the reaction cyclo[C(CH3)(Si)CHCHCHCH]* → (MeCp)* + Si* on Sc/Si-terminated ScSi(010) (axes c < a < b) by rev-vdW-DF2 → breaking C-Si bond distance at the TS 2.17 Å, imaginary frequency of the transition state (magnitude, rigid slab) 18 cm-1, Q_ads^TS (Bader, net) -1.14 e, E_ZPE(TS) − E_ZPE(IS) -0.02 eV
non-crystalline In–Ga–Zn oxide with [In]:[Ga]:[Zn] = 5:1:6, nearest metal to an H on metal at an O vacancy holding one H (charge +1) by LAK ΔSCF on r2SCAN geometries (remark: not checked against measurements; a learned potential made the glass) → 1σ spread of the Ga 2p core-level binding-energy shift over 6 sites where that atom is Ga 0.22 eV